First-principles data

Within RPBE-D3//r2SCAN+rVV10, acetic acid adsorbed on amorphous InGaZnO4 with 6.9 OH per nm² (coverage 0.86 per nm², intact) (remark: not checked against measurements; one small patch, and a learned potential made the glass; the surface is metastable, as it has a lower form) is found to have an adsorption energy, defined as E(adsorbate/surface) − E(surface) − E(free adsorbate) of -0.94 eV.

Within RPA+rSE@PBEsol//r2SCAN+rVV10, HfCl4 on bare C-type (bixbyite) Y2O3(111) (coverage 0.52 per nm², intact) (remark: not checked against measurements; at best metastable, as a reacted form is lower in r2SCAN+rVV10) is found to have an adsorption energy, defined as E(adsorbate/surface) − E(surface) − E(free adsorbate) of -3.79 eV.